Simulation summary

Compound & Space group & Functional & Remark & Result \\
\hline
FeAlSi(110) surface & I4mm & r²SCAN & on (110), N next to Al, H to Fe & E_a(NH3* dissociation, r2SCAN) 1.21 eV; dissociative adsorption barrier of gas-phase NH3 (r2SCAN) 0.50 eV; DFT-r2SCAN transition-state energy for bond cleavage in NH3 0.502 eV \\
half-Heusler NbCoSb(110) surface & F-43m & r²SCAN & on (110), N next to Nb, H to Co and Nb & E_a(NH3* dissociation, r2SCAN) 0.85 eV; r2SCAN dissociative adsorption energy of NH3 (adjacent fragments) -1.85 eV; DFT-r2SCAN transition-state energy for bond cleavage in NH3 -0.542 eV \\